r²SCAN gives a Ga atom (bonded to 4 O at 1.83 to 1.86 Å) (the lower in coupling of 2 such) in InGaZnO4 (amorphous, quench rate = 3 K/ps) (defect-free, quenched sample 7) (remark: such values missed their lab check; a learned potential made the glass) a ⁷¹Ga quadrupolar coupling constant C_Q of -14.9 MHz and an asymmetry parameter η of the electric field gradient tensor of 0.81.